compound	space group	case	functional	remark	result
rhombohedral LaAlO3	R-3c	Rh on Al's site, with the pure elements as reservoirs	HSE06 hybrid DFT	a hybrid suits this metal reservoir poorly; not checked against measurements	formation energy in the -2 charge state with the Fermi level at the valence band maximum 15.48 eV
diamond cubic Si	Fd-3m	Pd on Si's site, in the growth that favours it most, with chemical potentials relative to the elements of -1.02 eV for Pd and 0 eV for Si	r2SCAN with HSE06 band edges	not checked against measurements	formation energy in the +2 charge state with the Fermi level at the valence band maximum 1.73 eV; formation energy in the +1 charge state with the Fermi level at the valence band maximum 1.75 eV
ZrSiO4	I4_1/amd	Sr incorporated on the Zr sublattice (Sr_Zr), under the most favourable growth conditions for the dopant, Δμ_Sr = -6.16 eV and Δμ_Zr = -9.29 eV relative to the elemental phases	r2SCAN with HSE06 band edges + a polaron self-interaction correction	not checked against measurements	formation energy in the -1 charge state with the Fermi level at the valence band maximum 6.67 eV
Al3GaP4	P-43m	Ta incorporated on the Ga sublattice (Ta_Ga), atomically ordered alloy, growth limit most favourable to defect formation, tantalum and gallium chemical potentials of -1 and 0 eV, respectively, measured from the elements	r2SCAN with HSE06 band edges	not checked against measurements	formation energy in the +2 charge state with the Fermi level at the valence band maximum 1.24 eV; formation energy in the +1 charge state with the Fermi level at the valence band maximum 1.93 eV; formation energy in the 0 charge state with the Fermi level at the valence band maximum 3.21 eV; formation energy in the -1 charge state with the Fermi level at the valence band maximum 5.68 eV; formation energy in the -2 charge state with the Fermi level at the valence band maximum 8.60 eV; midgap formation energy 3.09 eV
CdMg3Te4	P-43m	Ir incorporated on the Cd sublattice (Ir_Cd), atomically ordered alloy, growth limit most favourable to defect formation, iridium and cadmium chemical potentials of 0 and -0.52 eV, respectively, measured from the elements	r2SCAN+rVV10 with HSE06 band edges	an unsure finite-size correction; not checked against measurements	formation energy in the -3 charge state with the Fermi level at the valence band maximum 10.93 eV
cubic Sc2O3	Ia-3	Ta on Sc's site, on the 24d site with 6 O neighbours at a mean 2.12 Å, in the growth that favours it most, with chemical potentials relative to the elements of 0 eV for Ta and -2.91 eV for Sc	r2SCAN with HSE06 band edges	not converged with the cell's size; the defect may not keep this charge in a larger cell; not checked against measurements	formation energy in the -4 charge state with the Fermi level at the valence band maximum 23.59 eV
Si2CN4	Aea2	In incorporated on the C sublattice (In_C), Δμ_In = -0.23 eV, Δμ_C = 0 eV, relative to the elemental phases	r2SCAN with HSE06 band edges	the host itself is unstable; the chemical potentials are unsure; not converged with the cell's size; not checked against measurements	formation energy in the +2 charge state with the Fermi level at the valence band maximum 2.88 eV; formation energy in the +1 charge state with the Fermi level at the valence band maximum 3.86 eV; formation energy in the -1 charge state with the Fermi level at the valence band maximum 7.06 eV; formation energy in the -2 charge state with the Fermi level at the valence band maximum 11.45 eV; midgap formation energy 4.18 eV
Dy2O3	Ia-3	Au on Dy's site, on the 24d site with 6 O neighbours at a mean 2.28 Å, in the growth that favours it most, with chemical potentials relative to the elements of 0 eV for Au and -7.83 eV for Dy	r2SCAN with HSE06 band edges	the guest's 4f shell is frozen; not checked against measurements	formation energy in the +2 charge state with the Fermi level at the valence band maximum -0.07 eV; formation energy in the 0 charge state with the Fermi level at the valence band maximum 2.35 eV; formation energy in the -1 charge state with the Fermi level at the valence band maximum 5.27 eV; formation energy in the -2 charge state with the Fermi level at the valence band maximum 7.84 eV; formation energy in the -3 charge state with the Fermi level at the valence band maximum 13.32 eV; midgap formation energy 2.35 eV